Calculated properties

1. N2O* → N2* + O* on Ir(111) precovered with 2.9 CH2CHCH2/nm², 1.03 nm² cell: harmonic transition-state theory on optB88-vdW//rev-vdW-DF2 (remark: the same calculation in rev-vdW-DF2 missed its lab check on clean surfaces' barriers) log₁₀ of the forward rate constant kf (s⁻¹) at 200 °C 13.0, log₁₀ of the forward rate constant kf (s⁻¹) at 300 °C 13.1, log₁₀ of the forward rate constant kf (s⁻¹) at 400 °C 13.1, log10 of the reverse rate constant in s⁻¹ at 300 °C, per site at unit coverages -4.4, log10 γ (reaction probability per gas-phase collision with the surface, no blocking by the layer, 300 °C) 0.0
2. surface reaction Al(CH3CH(CH2)CH3)[MeC(NMe)2]* → Al(CH3CH(CH2)CH3)* + MeC(NMe)2* on RuAl(110) terminated by Al and Ru, Me-amd: N,N'-dimethylacetamidinate: harmonic transition-state theory on RPBE//rev-vdW-DF2 log₁₀ of the forward rate constant kf (s⁻¹) at 200 °C 7.7, log₁₀ of the forward rate constant kf (s⁻¹) at 300 °C 8.5, log₁₀ of the forward rate constant kf (s⁻¹) at 400 °C 9.0, log10 of the reverse rate constant in s⁻¹ at 300 °C, per site at unit coverages 6.8
3. cyclo[CH2CH2CH2CHCH]* → cyclo[CH2CH2CHCHCH]* + H* on Rh(100): harmonic transition-state theory on optB88-vdW//rev-vdW-DF2 (remark: the same calculation in rev-vdW-DF2 missed its lab check on barriers) log₁₀ of the forward rate constant kf (s⁻¹) at 200 °C 11.0, log₁₀ of the forward rate constant kf (s⁻¹) at 300 °C 11.4, log₁₀ of the forward rate constant kf (s⁻¹) at 400 °C 11.6, log10 of the reverse rate constant in s⁻¹ at 300 °C, per site at unit coverages 6.9, log10 of the reaction probability per incident gas molecule at 300 °C 0.0
4. surface reaction MoNBr3(ads) → MoNBr2(ads) + Br(ads) on the Mo/N-terminated (001) plane of β-Mo2N: harmonic transition-state theory on optB88-vdW//rev-vdW-DF2 (remark: the same calculation in rev-vdW-DF2 missed its lab check on barriers) log₁₀ of the forward rate constant kf (s⁻¹) at 200 °C 12.1, log₁₀ of the forward rate constant kf (s⁻¹) at 300 °C 12.2, log₁₀ of the forward rate constant kf (s⁻¹) at 400 °C 12.3, log10 of the reverse rate constant in s⁻¹ at 300 °C, per site at unit coverages 11.2
5. elementary step SiHCl3* → SiCl3* + H* on the Si termination of Mo3Si(110) at 5.9 nm⁻² I precoverage, 1.35 nm² cell: harmonic transition-state theory on rev-vdW-DF2 (remark: this method missed its lab check on clean surfaces' barriers; the barrier may be too high, as the path starts above the reactants' lowest state; the layer rearranges into a higher form than its reference, and a lower one may exist; may be too fast, as any rise to the separated fragments isn't counted) log₁₀ of the forward rate constant kf (s⁻¹) at 200 °C -5.0, log₁₀ of the forward rate constant kf (s⁻¹) at 300 °C -2.1, log₁₀ of the forward rate constant kf (s⁻¹) at 400 °C -0.1, log10 γ (reaction probability per gas-phase collision with the surface, no blocking by the layer, 300 °C) -15.9
6. bond scission HCOOH(a) → COOH(a) + H(a) on Ru(10-15) with an ethylbenzene adlayer of 1.8 molecules/nm², 1.69 nm² cell, PhEt: ethylbenzene: harmonic transition-state theory on optB88-vdW//rev-vdW-DF2 (remark: the same calculation in rev-vdW-DF2 missed its lab check on clean surfaces' barriers; an adsorbed state may be short-lived; the saddle is mainly another motion than the bond's breaking) log₁₀ of the forward rate constant kf (s⁻¹) at 200 °C 11.6, log₁₀ of the forward rate constant kf (s⁻¹) at 300 °C 11.8, log₁₀ of the forward rate constant kf (s⁻¹) at 400 °C 12.0
7. reaction Zr(CH3O)* → Zr* + CH3O* on Si-terminated ZrSi2(021) (axes c < a < b): harmonic transition-state theory on optB88-vdW//rev-vdW-DF2 (remark: the same calculation in rev-vdW-DF2 missed its lab check on barriers; a much lower path may exist) log₁₀ of the forward rate constant kf (s⁻¹) at 200 °C -6.3, log₁₀ of the forward rate constant kf (s⁻¹) at 300 °C -3.2, log₁₀ of the forward rate constant kf (s⁻¹) at 400 °C -1.0, log10 of the reverse rate constant in s⁻¹ at 300 °C, per site at unit coverages 2.0
8. elementary step Co(CO)4* → Co(CO)3* + CO* on the Al/Co termination of CoAl(110) in the presence of 17.6 preadsorbed Co atoms/nm², 0.91 nm² cell: harmonic transition-state theory on rev-vdW-DF2 (remark: this method missed its lab check on clean surfaces' barriers; an adsorbed state may be short-lived; it may split as it lands; may be too fast, as any rise to the separated fragments isn't counted) log₁₀ of the forward rate constant kf (s⁻¹) at 200 °C 9.5, log₁₀ of the forward rate constant kf (s⁻¹) at 300 °C 10.1, log₁₀ of the forward rate constant kf (s⁻¹) at 400 °C 10.6
9. the reaction HCl* → Cl* + H* on Al-terminated D023-ZrAl3(110): harmonic transition-state theory on RPBE//rev-vdW-DF2 log₁₀ of the forward rate constant kf (s⁻¹) at 200 °C 10.3, log₁₀ of the forward rate constant kf (s⁻¹) at 300 °C 10.5, log₁₀ of the forward rate constant kf (s⁻¹) at 400 °C 10.7, log10 of the reverse rate constant in s⁻¹ at 300 °C, per site at unit coverages -2.6, log10 of the reaction probability per incident gas molecule at 300 °C -3.0
10. surface decomposition of AlHI* to AlI* + H* on the Al termination of Ni2Al3(10-11): harmonic transition-state theory on optB88-vdW//rev-vdW-DF2 (remark: the same calculation in rev-vdW-DF2 missed its lab check on barriers) log₁₀ of the forward rate constant kf (s⁻¹) at 200 °C 10.0, log₁₀ of the forward rate constant kf (s⁻¹) at 300 °C 10.5, log₁₀ of the forward rate constant kf (s⁻¹) at 400 °C 10.9, log10 of the reverse rate constant in s⁻¹ at 300 °C, per site at unit coverages 8.3
11. surface reaction CH3N_ads → CH3_ads + N_ads on NiSi(010) terminated by both Ni and Si atoms (axis convention b < a < c): harmonic transition-state theory on rev-vdW-DF2 (remark: this method missed its lab check on barriers) log₁₀ of the forward rate constant kf (s⁻¹) at 200 °C -4.3, log₁₀ of the forward rate constant kf (s⁻¹) at 300 °C -1.2, log₁₀ of the forward rate constant kf (s⁻¹) at 400 °C 0.9, log10 of the reverse rate constant in s⁻¹ at 300 °C, per site at unit coverages -5.5
12. decomposition of surface-bound CH3OH to surface-bound CH2OH and H on Mo(110) with 8.0 coadsorbed O atoms per nm², 1.12 nm² cell: harmonic transition-state theory on RPBE//rev-vdW-DF2 log₁₀ of the forward rate constant kf (s⁻¹) at 200 °C -1.5, log₁₀ of the forward rate constant kf (s⁻¹) at 300 °C 0.8, log₁₀ of the forward rate constant kf (s⁻¹) at 400 °C 2.5, log10 of the reverse rate constant in s⁻¹ at 300 °C, per site at unit coverages 3.4